The (11-20) surface of CdAl2HfO6 in P-3m1 (6.8 Å film) was studied in PBE, where its ionization potential equals 5.49 eV.